Pd3AuCu4Sn4 [#107]
functional: DFT (r2SCAN)
reflectance (589 nm): 68.97 %
real part of the complex refractive index at 589 nm: 1.365
k (589 nm): 3.464
real part of the complex refractive index at 193 nm: 1.122
k (193 nm): 1.850